{"formula": "RuSb", "sg": "No. 62", "case": "(011) facet", "xc": "learned potential, on a structure that it relaxed and DFT didn't", "E_ads(H) from an ML potential on its own relaxed geometry without DFT relaxation [eV]": -0.51, "E_ads(O) from an ML potential on its own relaxed geometry without DFT relaxation [eV]": 0.99, "ΔΔE_ads(H − O) with both relaxation and energies from a machine-learning interatomic potential and no DFT relaxation [eV]": -1.51}
{"formula": "Cu₂Cd Laves phase", "sg": "No. 194", "case": "(101̄0) facet", "xc": "learned potential, on a structure that it relaxed and DFT didn't", "E_ads(H) from an ML potential on its own relaxed geometry without DFT relaxation [eV]": -0.15, "MLIP adsorption energy of CH₃ at the MLIP-relaxed geometry, without DFT relaxation [eV]": 1.01, "MLIP adsorption energy of H relative to that of CH₃ (MLIP-relaxed structure, no DFT relaxation) [eV]": -1.15}
{"formula": "YCuAs₂", "sg": "No. 139", "case": "(105) facet", "xc": "learned potential, on a structure that it relaxed and DFT didn't", "E_ads(H) from an ML potential on its own relaxed geometry without DFT relaxation [eV]": -0.31, "MLIP adsorption energy of CH₃ at the MLIP-relaxed geometry, without DFT relaxation [eV]": 0.18, "MLIP adsorption energy of H relative to that of CH₃ (MLIP-relaxed structure, no DFT relaxation) [eV]": -0.49}
{"formula": "MnP-type RuAs", "case": "(011) facet", "xc": "learned potential, on a structure that it relaxed and DFT didn't", "E_ads(H) from an ML potential on its own relaxed geometry without DFT relaxation [eV]": -0.19, "E_ads(O) from an ML potential on its own relaxed geometry without DFT relaxation [eV]": 1.22, "ΔΔE_ads(H − O) with both relaxation and energies from a machine-learning interatomic potential and no DFT relaxation [eV]": -1.41}